DFT results

Q: What does DD-RSH-CAM give for Na(i) in α-quartz silicon(IV) oxide?
A: The minimum Na–O interatomic distance in charge state +1 is 2.16 angstrom and the minimum Na–O interatomic distance in charge state 0 is 2.13 angstrom.

Q: What does HSE06 hybrid DFT give for interstitial Na in HfO2 (Pca21) (remark: this charge state isn't settled)?
A: The minimum Na–O interatomic distance in charge state -1 is 2.00 angstrom.